First-principles data

With PW91, we obtain for HfSiC2 (P3m1) (+3% biaxial strain in the (0001) plane) a calculated direct band gap of 0.990 eV.